Task: estimate the GGA-PBE result for TiNbCuRuAl4 [P-4m2] (under uniaxial strain of +1.5% in the [100] direction).
Answer: lattice constant c 16.04 Å, ρ 5.611 g/cc, average nearest-neighbor distance 2.732 Å, minimum first-shell distance around Nb 2.733 Å, longest Nb–X distance (X = first-shell neighbor) 2.884 Å and mean lateral strain ε_lat -0.543 %

Q: What does PBE0@PBE give for Li2PNbS6 [R3] (-1% uniaxial strain along [1-100])?
A: The calculated lowest direct band-gap energy E_dir is 2.273 eV.